DFT results

tantalum germanide (TaGe) in I41md by LDA → ΔH_f -0.1 eV atom⁻¹
HfSnO4 in I41/amd by LDA (remark: doubtful: it includes the strain energy of another functional's geometry) → ΔH_f -2.7 eV atom⁻¹
BaEu4Y in P4/mmm by r2SCAN → net magnetization 5.3 μ_B/atom
calcium silver oxide (CaAgO2) in P4/mmm by HSE06 → near-Fermi-level density of states (DOS, window half-width ≈ 0.2 eV) 0.128 states/eV per atom
TaWGeSi3 in P4mm, -0.8% biaxial strain in the (100) plane by r2SCAN (remark: without LO-TO splitting) → ω_max(Γ) 397 cm^-1
Al3InSe4 in Pm-3m, -0.8% uniaxial strain along [110] by PET-MAD-S 1.6 (machine-learned potential) (remark: without LO-TO splitting) → ω_max(Γ) 194 cm^-1
ordered ZrHfSi0.25Ge0.75 in I4mm by TM → near-Fermi-level density of states (DOS, window half-width ≈ 0.4 eV) 0.691 states/eV per atom
tantalum vanadium nitride (TaV2N3) in P31m by r²SCAN+SOC → ΔH_f -0.9 eV atom⁻¹
BaPd3Au2 intermetallic in P6/mmm by PBEsol (remark: doubtful) → intrinsic resistivity at 300 K 20 micro-ohm cm
C3GeSi3Sn in Cm by PBEsol → ΔH_f 0.3 eV atom⁻¹
VMnIrNi in Pmmm, -1% uniaxial strain along [100] by WC (remark: doubtful) → near-Fermi-level density of states (DOS, window half-width ≈ 0.2 eV) 0.916 states/eV per atom, average Fermi velocity 2.998 10⁵ m/s, near-E_F spin polarization -0.13 %, largest on-site spin moment 2.393 μB
sodium beryllium phosphide (NaBeP) in P63/mmc by PBEsol → atomic volume 17 Å3/atom
DyPdBi in F-43m by optB86b-vdW+U (remark: not the ground state) → calculated band-gap energy 0.0 eV
Pb3GeS4 in R-3m, on the lattice of Pb3SnS4 by HSEsol+SOC → calculated smallest valence-to-conduction band gap at the same k-point 0.421 eV
niobium tungsten hafnium carbide (NbWHfC3) in P3m1 by WC → near-Fermi-level density of states (DOS, window half-width ≈ 0.2 eV) 0.468 states/eV per atom
Ta2Hf2Ru in I4/mmm by MACE-MPA-0 (machine-learned potential) (remark: without LO-TO splitting) → ω_max(Γ) 157 cm^-1
titanium molybdenum germanide (TiMoGe4) in Cmmm by LDA → near-Fermi-level density of states (DOS, window half-width ≈ 0.2 eV) 0.418 states/eV per atom
Ba4SnSiSe8 in Pm by MACE-MPA-0 (machine-learned potential) (remark: without LO-TO splitting) → ω_max(Γ) 401 cm^-1
Ga3AlN2P2 in Cm by HISS+SOC → calculated band-gap energy 1.4 eV
lithium indium sulfide (LiInS) in Cmcm by PBEsol → ΔH_f -0.8 eV atom⁻¹
BeS2Se2Zn3 in Cmm2, biaxially strained by +0.5% in the (001) plane by DD-PBE0 → calculated smallest valence-to-conduction band gap at the same k-point 3.365 eV
Ge2Pb3S2Se3 in R3m by r²SCAN+rVV10 → CBM effective mass 0.20 m0
W3Pt6Co2Cu intermetallic in Cmmm by r2SCAN → atomic volume 14 Å3/atom
magnesium gallium oxide (MgGa3O) in Pm-3m by RPA@r²SCAN → ΔH_f -0.2 eV atom⁻¹